Simulation summary

We ran G0W0@ωB97X-D3(BJ)//ωB97X-D3(BJ) on gaseous CFBrI2 (name: bromofluorodiiodomethane) (remark: not checked against measurements) and found that its binding energy of occupied level 11 counted down from the HOMO, degenerate levels counted once is 20.6 eV, its binding energy of occupied level 12 counted down from the HOMO, degenerate levels counted once is 22.1 eV, its binding energy of occupied level 13 counted down from the HOMO, degenerate levels counted once is 23.4 eV, its binding energy of occupied level 14 counted down from the HOMO, degenerate levels counted once is 26.1 eV and its binding energy of occupied level 15 counted down from the HOMO, degenerate levels counted once is 38.9 eV.
We ran G0W0@ωB97X-D3(BJ)//ωB97X-D3(BJ) on gaseous SiCl2I2 (name: dichlorodiiodosilane) (remark: not checked against measurements) and found that its binding energy of occupied level 11 counted down from the HOMO, degenerate levels counted once is 21.5 eV, its binding energy of occupied level 12 counted down from the HOMO, degenerate levels counted once is 22.3 eV, its binding energy of occupied level 13 counted down from the HOMO, degenerate levels counted once is 25.6 eV and its binding energy of occupied level 14 counted down from the HOMO, degenerate levels counted once is 26.4 eV.
When gaseous SiMe(NMe2)3 (name: tris(dimethylamino)(methyl)silane) is calculated with G0W0@ωB97X-D3(BJ)//ωB97X-D3(BJ) (remark: not checked against measurements), the binding energy of occupied level 11 counted down from the HOMO, degenerate levels counted once is 20.1 eV, the binding energy of occupied level 12 counted down from the HOMO, degenerate levels counted once is 20.8 eV, the binding energy of occupied level 13 counted down from the HOMO, degenerate levels counted once is 22.2 eV, the binding energy of occupied level 14 counted down from the HOMO, degenerate levels counted once is 22.8 eV, the binding energy of occupied level 15 counted down from the HOMO, degenerate levels counted once is 27.3 eV and the binding energy of occupied level 16 counted down from the HOMO, degenerate levels counted once is 27.8 eV.